Simulation summary

Formula	Case	Method	Remark	Result
bilayer of H-WSTe (S-W-Te from the bottom) on H-WSTe (Te-W-S from the bottom) midway between AbA BcB and AbA CaC stacking	stacking written from the bottom layer up, anion sites capitalized	HSE06-D3(BJ) on r²SCAN+rVV10 geometries	not checked against measurements; sensitive to the layer spacing, which this method didn't relax	energy relative to AbA BcB stacking 30.43 meV per unit cell
bilayer of H-MoSTe (S-Mo-Te from the bottom) on H-MoSTe (Te-Mo-S from the bottom) midway between AbA BcB and AbA CaC stacking	stacking written from the bottom layer up, anion sites capitalized	LDA	not checked against measurements; rough, as the gap is nearly or fully closed	energy relative to AbA BcB stacking 22.49 meV per unit cell; van der Waals gap (distance between facing atomic planes) 2.908 Å
WSSe bilayer halfway between AbA BcB and AbA CaC stacking, lower layer S-W-Se and upper layer Se-W-S from the bottom	biaxial strain ε = -2%, site order: bottom to top, uppercase = anion	rev-vdW-DF2	not checked against measurements; sensitive to the choice of valence shells	energy relative to AbA BcB stacking 13.13 meV per unit cell; van der Waals gap (distance between facing atomic planes) 3.367 Å